Calculated properties

| Compound | System | Functional | Remark | Quadrupole coupling C_Q of ²H [MHz] | Field-gradient asymmetry η |
|---|---|---|---|---|---|
| amorphous In-Ga-Zn oxide (In:Ga:Zn = 10:1:1) | H atom (neighbours In at 1.84 Å (which has 4 O), In at 1.90 Å (5 O); nearest O at 2.52 and 2.56 Å) at interstitial H (charge -1; as H on metal; nearest metals In at 1.8 Å, In at 1.9 Å, Ga at 3.1 Å, Ga at 3.3 Å and In at 3.3 Å) | r2SCAN | such values missed their lab check, which had only other elements; a learned potential made the glass; usually not the lowest form at this charge; includes a lasting rearrangement of the glass | 0.075 | 0.09 |
| amorphous oxide of In and Ga in the atomic ratio 3:1 | H atom (of a hydroxyl; nearest O at 0.979 and 1.91 Å; its O has In at 2.17 Å (which has 6 O), Ga at 2.17 Å (6 O), In at 2.34 Å (5 O)) at an O vacancy holding two H (charge +2; as one H on metal and a hydroxyl; the missing O was bonded to 3 In; nearest metals In at 1.8 Å, In at 2.2 Å, In at 2.3 Å, In at 3.7 Å and In at 3.7 Å) | HSE06 on r2SCAN geometries | such values missed their lab check, which had only other elements; a learned potential made the glass | 0.259 | 0.03 |
| amorphous In-Ga-Zn-O (In:Ga:Zn = 2:2:1) | H atom (neighbours Ga at 1.78 Å (which has 5 O), In at 2.02 Å (5 O); nearest O at 2.44 and 2.45 Å) at interstitial H (charge -1; as H on metal; nearest metals Ga at 1.8 Å, In at 2.0 Å, In at 2.7 Å, In at 3.0 Å and Ga at 3.0 Å) | HSE06 on r2SCAN geometries | such values missed their lab check, which had only other elements; a learned potential made the glass; usually not the lowest form at this charge; the sign means little, as η is near 1 | 0.035 | 0.98 |
| amorphous InGaZnO4 of low density (4.75 g/cm³) | H atom (neighbours Ga at 1.62 Å (which has 3 O), Zn at 1.88 Å (3 O); nearest O at 2.55 and 2.59 Å) at an O vacancy holding two H (charge 0; as two H on metals; the missing O was bonded to 2 In, 1 Ga and 1 Zn; nearest metals In at 2.0 Å, Ga at 2.3 Å, In at 2.5 Å, Zn at 2.5 Å and Zn at 3.4 Å) | r2SCAN | such values missed their lab check, which had only other elements; a learned potential made the glass | 0.067 | 0.19 |
| amorphous In-Ga-Zn oxide (In:Ga:Zn = 1:2:1) | H atom (of a hydroxyl; nearest O at 1.003 and 1.60 Å; its O has Ga at 1.89 Å (which has 4 O), In at 2.31 Å (6 O)) at interstitial H (charge -1; as a hydroxyl; nearest metals Ga at 2.3 Å, In at 2.5 Å, Ga at 2.6 Å, In at 2.8 Å and Ga at 2.9 Å) | HSE06 on r2SCAN geometries | such values missed their lab check, which had only other elements; a learned potential made the glass; it may ionize in a larger cell; metals trap two of the electrons, and in HSE06 such forms are almost never as stable as charge +1; includes a lasting rearrangement of the glass | 0.183 | 0.17 |
| amorphous In-Ga-Zn-O (In:Ga:Zn = 5:1:3) | H atom (neighbours In at 1.86 Å (which has 5 O), In at 1.96 Å (4 O); nearest O at 2.52 and 2.77 Å) at an O vacancy holding one H (charge +1; as H on metal; the missing O was bonded to 3 In and 1 Zn; nearest metals In at 2.0 Å, In at 2.2 Å, Zn at 2.2 Å, In at 2.7 Å and In at 3.5 Å) | LAK on r2SCAN geometries | such values missed their lab check, which had only other elements; a learned potential made the glass | 0.067 | 0.09 |
| amorphous In-Ga-Zn-O (In:Ga:Zn = 1:4:1) | H atom (neighbours Ga at 1.60 Å (which has 4 O), Ga at 2.09 Å (4 O); nearest O at 2.40 and 2.50 Å) at an O vacancy holding one H (charge +1; as H on metal; the missing O was bonded to 3 Ga; nearest metals Ga at 1.8 Å, Ga at 2.0 Å, Ga at 2.2 Å, Ga at 3.1 Å and Zn at 3.1 Å) | LAK on r2SCAN geometries | such values missed their lab check, which had only other elements; a learned potential made the glass | 0.082 | 0.11 |
| amorphous In-Ga-Zn-O (In:Ga:Zn = 4:2:3) | H atom (of a hydroxyl; nearest O at 1.013 and 1.58 Å; its O has In at 2.08 Å (which has 5 O), In at 2.10 Å (6 O)) at interstitial H (charge -1; as a hydroxyl; nearest metals In at 2.6 Å, In at 2.7 Å, In at 2.8 Å, In at 2.8 Å and Zn at 3.1 Å) | LAK on r2SCAN geometries | such values missed their lab check, which had only other elements; a learned potential made the glass; it may ionize in a larger cell; metals trap two of the electrons, and in HSE06 such forms are almost never as stable as charge +1; includes a lasting rearrangement of the glass | 0.160 | 0.15 |
| amorphous In-Ga-Zn-O (In:Ga:Zn = 1:3:2) | H atom (neighbours Ga at 1.57 Å (which has 3 O); nearest O at 2.48 and 2.65 Å) at an O vacancy holding one H (charge -1; as H on metal; the missing O was bonded to 1 In and 3 Ga; nearest metals Ga at 1.8 Å, Ga at 2.2 Å, In at 2.2 Å, Ga at 2.4 Å and Ga at 3.0 Å) | r2SCAN | such values missed their lab check, which had only other elements; a learned potential made the glass; metals trap two of the electrons, and in HSE06 such forms are almost never as stable as charge +1; includes a lasting rearrangement of the glass | 0.074 | 0.06 |
| amorphous In-Ga-Zn-O (In:Ga:Zn = 3:1:2) | H atom (of a hydroxyl; nearest O at 1.046 and 1.45 Å; its O has Zn at 1.94 Å (which has 4 O), In at 2.13 Å (6 O), In at 2.31 Å (5 O)) at interstitial H (charge +1; as a hydroxyl; nearest metals Zn at 2.3 Å, Zn at 2.4 Å, In at 2.6 Å, In at 2.6 Å and In at 2.8 Å) | HSE06 on r2SCAN geometries | such values missed their lab check, which had only other elements; a learned potential made the glass | 0.104 | 0.07 |
| amorphous Ga-Zn oxide (Ga:Zn = 2:1) | H atom (neighbours Zn at 1.58 Å (which has 2 O), Zn at 1.69 Å (3 O); nearest O at 2.47 and 2.68 Å) at interstitial H (charge -1; as H on metal; nearest metals Zn at 1.6 Å, Zn at 1.7 Å, Zn at 2.4 Å, Zn at 2.8 Å and Ga at 3.5 Å) | HSE06 on r2SCAN geometries | such values missed their lab check, which had only other elements; a learned potential made the glass; usually not the lowest form at this charge; includes a lasting rearrangement of the glass | 0.067 | 0.54 |
| amorphous In-Ga-Zn-O (In:Ga:Zn = 3:1:1) | H atom (of a hydroxyl; nearest O at 0.997 and 1.75 Å; its O has Ga at 1.85 Å (which has 4 O), In at 2.10 Å (5 O)) at interstitial H (charge -1; as a hydroxyl; nearest metals Ga at 2.5 Å, In at 2.7 Å, In at 3.0 Å, In at 3.0 Å and In at 3.3 Å) | LAK on r2SCAN geometries | such values missed their lab check, which had only other elements; a learned potential made the glass; it may ionize in a larger cell; metals trap two of the electrons, and in HSE06 such forms are almost never as stable as charge +1; includes a lasting rearrangement of the glass | 0.199 | 0.12 |
| amorphous In-Ga-Zn-O (In:Ga:Zn = 5:1:6) | H atom (neighbours In at 1.87 Å (which has 5 O), In at 2.09 Å (5 O); nearest O at 2.67 and 2.72 Å) at an O vacancy holding two H (charge +2; as one H on metal and a hydroxyl; the missing O was bonded to 3 In; nearest metals In at 2.0 Å, In at 2.3 Å, In at 2.6 Å, In at 2.9 Å and In at 3.3 Å) | r2SCAN | such values missed their lab check, which had only other elements; a learned potential made the glass | 0.052 | 0.15 |
| amorphous In-Ga-Zn-O (In:Ga:Zn = 2:1:1) | H atom (of a hydroxyl; nearest O at 0.969 and 2.32 Å; its O has Zn at 2.03 Å (which has 4 O), In at 2.21 Å (5 O), In at 2.38 Å (7 O)) at an O vacancy holding two H (charge +2; as one H on metal and a hydroxyl; the missing O was bonded to 3 In and 1 Zn; nearest metals Zn at 1.8 Å, In at 2.1 Å, In at 2.4 Å, In at 2.4 Å and Ga at 3.8 Å) | r2SCAN | such values missed their lab check, which had only other elements; a learned potential made the glass | 0.290 | 0.03 |
| amorphous In-Ga-Zn oxide (In:Ga:Zn = 1:1:4) | H atom (neighbours In at 1.80 Å (which has 4 O), Zn at 1.95 Å (4 O); nearest O at 2.60 and 2.67 Å) at an O vacancy holding one H (charge +1; as H on metal; the missing O was bonded to 1 In, 1 Ga and 1 Zn; nearest metals In at 1.8 Å, Zn at 2.5 Å, Ga at 2.6 Å, In at 3.2 Å and Zn at 3.4 Å) | HSE06 on r2SCAN geometries | such values missed their lab check, which had only other elements; a learned potential made the glass | 0.049 | 0.34 |
| amorphous Ga2O3 | H atom (of a hydroxyl; nearest O at 0.979 and 1.99 Å; its O has Ga at 1.96 Å (which has 4 O), Ga at 2.15 Å (6 O), Ga at 2.25 Å (5 O)) at interstitial H (charge +1; as a hydroxyl; nearest metals Ga at 2.5 Å, Ga at 2.7 Å, Ga at 2.8 Å, Ga at 2.8 Å and Ga at 2.8 Å) | r2SCAN | such values missed their lab check, which had only other elements; a learned potential made the glass | 0.254 | 0.03 |